Calculated properties

[hybrid DFT (HSE06)] hydrogen interstitial (H_i) in amorphous Ga-Zn oxide with Ga:Zn = 5:1, 174-atom model no. 1, EF = E_CBM, chemical potential from ½H2 (remark: a learned potential made the glass; the activation energy is too high, to judge by measurements): formation energy of the most stable site plus percolation barrier for migration, charge +1 = 0.84 eV
[RPBE ΔSCF on r2SCAN+rVV10 geometries] Mo(110)-(2×1)-O (θ = 1/2, 3-fold hollow sites), C atom (bonded to 3 H and N; one of 8 alike) of intact adsorbed Zr(NMe2)4, surface coverage 0.89 nm⁻² (remark: its lab check passed, but had no case like this; partly dissociated, with a bond stretched by over 18%): C 1s core-level binding energy relative to EF (calibrated against one experimental peak) = 285.26 eV
[HSE06 on r2SCAN geometries] a-In–Ga–Zn–O with cation ratio In:Ga:Zn = 5:1:6, Zn atom (bonded to 4 O; 2.59 Å from the defect) at interstitial H (charge +1; as a hydroxyl; nearest metals Zn at 2.5 Å, Zn at 2.6 Å, In at 2.6 Å, In at 2.6 Å and In at 2.8 Å) (remark: such values missed their lab check; a learned potential made the glass): ⁶⁷Zn quadrupolar coupling constant C_Q = 20.8 MHz
[HSE06 (partly with r2SCAN force constants) + T-matrix and Boltzmann transport] zinc-blende GaP, molybdenum dopant on a gallium site (Mo_Ga), charge state +1, 2 unpaired electrons, free-carrier scattering neglected, defect concentration 1 × 10²⁰ cm⁻³ (remark: the same calculation in r2SCAN missed its lab check on dopants that give free carriers; the defect's scattering is probably a little low; leaves out scattering by the defect's spin or reorientation; from a small supercell, whose images affect the defect strongly): κ_lat at 300 K with the defect modeled as a pure force-constant perturbation = 72.2 W/m·K
[rev-vdW-DF2//r2SCAN+rVV10] amorphous SiO2 with 4.1 OH per nm², reaction O-H* + RuO4 → O-RuO3(OH)* at a full inhibitor layer of acetic acid (bound by AcOH + OH* → C2H3O2* + H2O; 3.4 per nm²), 1.45 nm² cell (remark: not checked against measurements; one patch of a glass that a learned potential made; the slab has a lower form): transition-state level, with the zero of energy at the separated reactants = 1.36 eV, transition-state energy relative to the adsorbed state = 1.79 eV, ΔE‡ shift of the TS level by the inhibitor (inhibited − uninhibited, best site on each) = 0.65 eV, ΔE, separated reactants → adsorbed products = 1.22 eV
[r2SCAN-D4/SMD//B3LYP-D4] aqueous SiH3-H + F⁻ reaction (Si–H scission), 3 extra explicit H2O, [etchant] = 1 M, associative pathway (remark: this method missed its lab check): ΔG‡ at 25 °C (maximum rise in G from the reactants or any prior minimum) = 90.8 kJ/mol, common logarithm of the transition-state theory (TST) rate per bond per second in 1 molar etchant at 25 °C = -3.1
[DFT (r2SCAN)] wurtzite AlN alloyed with Nd at 25% of the cation sites, fully relaxed Al36Nd12N48 supercell, one special quasi-random structure (remark: not checked against measurements): a lattice parameter = 3.306 angstrom, c-axis lattice parameter = 5.245 angstrom
[HSE06 + transition-state theory with a kT/h prefactor] oxygen vacancy near the a-HfO2/a-SiO2 interface, 5.5 Å into the amorphous HfO2 from interface 1, total charge 0, reaction: the O vacancy + H2 → 2 H on its cations (remark: one path at one site in one model; not checked against measurements): zero-point-corrected log10 of the reverse reaction rate in s⁻¹ at 125 °C = -15.4, zero-point-corrected log10 of the reverse reaction rate in s⁻¹ at 400 °C = -3.6
[transition-state theory on ωB97M-V//r2SCAN+rVV10] amorphous HfO2 with 6.7 OH/nm², reaction O-H* + HfCp(NMe2)3 → O-Hf(C5H5)(NMe2)2* + HNMe2 (HfCp(NMe2)3 = (cyclopentadienyl)tris(dimethylamido)hafnium) at a full inhibitor layer of 2,2,6,6-tetramethyl-3,5-heptanedione (enol) (bound by Hthd + OH* → C11H19O2* + H2O; 1.7 per nm²), 1.19 nm² surface unit cell, gas-phase pressure of 10 Pa (remark: not checked against measurements; from a constrained structure, not a true saddle; one patch of a glass that a learned potential made; with estimated vibrations): Arrhenius activation energy for reaction from the adsorbed state (250 °C) = 4.31 eV, log10 of the first-order rate constant for reaction of the adsorbed species, in s⁻¹, at 250 °C = -33.4, log10 of the fraction of impinging molecules that react at 250 °C = -45.1
[RPBE//rev-vdW-DF2] reaction CO2* → CO* + O* on Ru(0001) precovered with 9.8 CO per nm², simulation cell of 1.02 nm² in the surface plane (remark: the barrier may be too high, as the path starts above the reactants' lowest state; it binds differently on the clean surface): TS energy shift, covered minus clean surface, gas-referenced = 0.95 eV
[DFT (r2SCAN)] a-In–Ga–Zn–O with cation ratio In:Ga:Zn = 1:1:2, O atom (bonded to 2 In and 1 Zn; 3.71 Å from the defect) at interstitial H (charge -1; as H on metal; nearest metals Ga at 1.6 Å, Zn at 2.1 Å, Ga at 2.6 Å, Zn at 2.7 Å and Ga at 3.1 Å) (remark: such values missed their lab check; a learned potential made the glass; usually not the lowest form at this charge): ¹⁷O quadrupole coupling constant (C_Q) = 5.03 MHz, ηQ = 0.34
[optB86b-vdW on r2SCAN geometries] Al3Sc (No. 221), lanthanum diffusion via vacancies, replacing aluminum, paired with a vacancy on the Al sublattice, rich limits from elemental solids or vacancy formation energy falling to zero, secondary compounds ignored (remark: the same calculation in r2SCAN missed its lab check; diffusion in real samples may be far faster): Al-rich activation energy for diffusion via equilibrium vacancies = 2.18 eV, Sc-rich activation energy for diffusion via equilibrium vacancies = 1.54 eV